{"formula": "Ba2Ni2Sb2N", "sg": "C2/m, #12", "xc": "r2SCAN", "shear modulus [GPa]": 25.3, "Young's modulus [GPa]": 65.3, "Poisson ratio": 0.29, "density [g/cm³]": 6.39, "hydrostatic bulk modulus [GPa]": 50.2, "universal anisotropy index": 0.61}
{"formula": "C20H22Mo2N2O8", "sg": "P-1, #2", "xc": "r2SCAN+rVV10", "nearest neighbours (H–C) [Å]": 1.08, "nearest neighbours (C–O) [Å]": 1.27, "nearest neighbours (N–C) [Å]": 1.34, "nearest neighbours (C–C) [Å]": 1.35, "nearest neighbours (Mo–O) [Å]": 2.09}
{"formula": "Hf2Pd4ZnAl", "sg": "P-3m1, #164", "xc": "r2SCAN", "permittivity at 633 nm (ε1)": -0.76, "permittivity at 633 nm (ε2)": 7.5}
{"formula": "LaIn", "sg": "P4/mmm, #123", "xc": "r2SCAN", "field gradient Vzz (La) [×10²¹ V/m²]": -5.35, "field gradient's asymmetry (La)": 0.00, "quadrupole coupling size (La) [MHz]": 26.7, "highest NQR line (La) [MHz]": 5.71, "field gradient Vzz (In) [×10²¹ V/m²]": -11.0, "field gradient's asymmetry (In)": 0.00}
{"formula": "C5H6N2O4", "sg": "C2/c, #15", "xc": "r2SCAN+rVV10", "elastic constant (C11) [GPa]": 39.6, "elastic constant (C12) [GPa]": 8.1, "elastic constant (C13) [GPa]": 10.1, "elastic constant (C22) [GPa]": 37.2, "elastic constant (C23) [GPa]": 4.3, "elastic constant (C33) [GPa]": 23.6}
{"formula": "Co5Ir", "sg": "Pmmn, #59", "xc": "r2SCAN", "states at the Fermi level per eV per atom of its element (Co 3d)": 0.63, "states at the Fermi level per eV per atom of its element (Ir 5d)": 0.48}
{"formula": "Y4S3", "sg": "R-3m, #166", "xc": "r2SCAN+rVV10", "absorption of a small sphere in water (400 to 700 nm) [μm²/μm³]": 48, "absorption of a small sphere in water (700 to 1350 nm) [μm²/μm³]": 4.8}
{"formula": "Mg2Zn3Ga8", "sg": "C2/m, #12", "xc": "r2SCAN", "states at the Fermi level [per eV per atom]": 0.25}
{"formula": "MnVO4", "sg": "Imma, #74", "xc": "r2SCAN+U shifted to the HSE06 gap", "onset of direct absorption at 1 per μm [eV]": 3.04, "calculated onset above band gap [eV]": 0.23, "onset of direct absorption at 10 per μm [eV]": 3.40, "direct absorption at 589 nm [per μm]": 0.00, "efficiency of an ideal solar cell 0.5 μm thick by direct absorption [%]": 3.7}
{"formula": "CaLa4Ag5", "sg": "P4/mmm, #123", "xc": "r2SCAN", "mean Bader charge (Ca) [e]": 1.34, "mean Bader charge (La) [e]": 1.32, "mean Bader charge (Ag) [e]": -1.32}
{"formula": "Sr2NiPt3Si4", "sg": "P-4m2, #115", "xc": "r2SCAN", "mean Bader charge (Sr) [e]": 1.39, "mean Bader charge (Ni) [e]": -0.26, "mean Bader charge (Pt) [e]": -1.72, "mean Bader charge (Si) [e]": 0.66}
{"formula": "CeAu2Al2", "sg": "P4/nmm, #129", "xc": "r2SCAN", "resistivity times mean free path along worst axis [×10⁻¹⁶ Ω m²]": 24.7}
{"formula": "Ho3FeB7", "sg": "Cmcm, #63", "xc": "r2SCAN", "remark": "metallic, and in good metals electrons carry most of the heat", "bulk over shear modulus": 1.13, "longitudinal sound speed [km/s]": 6.73, "transverse sound speed [km/s]": 4.29, "mean sound speed [km/s]": 4.72, "Debye temperature [K]": 629, "minimum lattice thermal conductivity [W/(m K)]": 1.7}
{"formula": "ErFeB4", "sg": "Pbam, #55", "xc": "r2SCAN", "volume [Å³ per atom]": 9.4}
{"formula": "Ni6Au2NS", "sg": "R-3m, #166", "xc": "r2SCAN", "unscreened plasma energy of free electrons [eV]": 2.90, "least unscreened plasma energy over polarisations [eV]": 2.42, "sunlight absorbed by an opaque piece [%]": 49, "daylight through a 10 nm film [%]": 36, "width of hyperbolic range [eV]": 0.00, "mean interband ε2 from 800 to 2500 nm": 34}
{"formula": "HfGeTe", "sg": "P4/nmm", "xc": "r2SCAN", "elastic constant (C11) [GPa]": 174, "elastic constant (C12) [GPa]": 40.8, "elastic constant (C13) [GPa]": 14.2, "elastic constant (C33) [GPa]": 24.7, "elastic constant (C44) [GPa]": 18.7, "elastic constant (C66) [GPa]": 71.5}